Computed values

PBE0-D3(BJ)//ωB97X-D3(BJ) gives the electron-attachment-induced cleavage of vapor-phase SF2Cl into neutral SFCl and the atomic fluorine anion (remark: not checked against measurements) a thermochemical threshold at 0 K of -0.97 eV.
ωB97M-V//ωB97X-D3(BJ) gives the electron-attachment-induced cleavage of vapor-phase SF5Br into neutral SF4Br and the atomic fluorine anion (remark: not checked against measurements; a species has a lower, rearranged form) a thermochemical threshold at 0 K of 0.96 eV.
r2SCAN-D4//ωB97X-D3(BJ) predicts that the ZrF(OH)2⁻ + F dissociation channel of electron attachment to an isolated ZrF2(OH)2 molecule (remark: not checked against measurements) has a thermochemical threshold at 0 K of 6.31 eV.
r2SCAN-D4//ωB97X-D3(BJ) gives dissociative electron capture by Ca(O2CH)2 in the gas phase giving Ca(O2CH) + O2CH⁻ (remark: not checked against measurements) a thermochemical threshold at 0 K of 2.30 eV.
r2SCAN-D4//ωB97X-D3(BJ) predicts that dissociative electron attachment to gas-phase NbO(OH)2 producing NbO(OH)⁻ and OH (remark: not checked against measurements; a ground state's spin is unsure) has a thermochemical threshold at 0 K of 4.21 eV.
r2SCAN-D4//ωB97X-D3(BJ) predicts that the gas-phase dissociative electron attachment e⁻ + SiBr3I → SiBr3⁻ + I (remark: not checked against measurements) has a thermochemical threshold at 0 K of -0.08 eV.
r2SCAN-D4//ωB97X-D3(BJ) predicts that the gas-phase dissociative ionization e⁻ + MoMeF → MoMe⁺ + F + 2 e⁻ (remark: not checked against measurements) has a thermochemical threshold at 0 K of 12.74 eV.
PBE0-D3(BJ)//ωB97X-D3(BJ) gives the gas-phase ion-pair formation e⁻ + GaMe(OtBu) → Ga(OtBu)⁺ + CH3⁻ + e⁻ (remark: not checked against measurements) a thermochemical threshold at 0 K of 9.58 eV.